| Compound | Space group | System | Theory | Remark | Result |
|---|---|---|---|---|---|
| RuTa3 | P21/m, monoclinic | - | r²SCAN+rVV10 | - | density of states within about 0.2 eV of the Fermi level 0.577 states/eV per atom |
| P6Sr | Fddd, orthorhombic | - | PET-OMat-S (machine-learned potential) | doubtful: it relaxed to a cell whose proportions differ from the given one's by over 8%; without LO-TO splitting | highest zone-center phonon frequency 403 cm-1 |
| Ba2Bi4CaLi4Sr | C2/m, monoclinic | - | DFT-HSE06 | - | volume 30 Å³/atom |
| Ga4PAsSb2 | Amm2 | at 1 GPa | TM | doubtful: the cell isn't fully relaxed | calculated band gap 0.2 eV |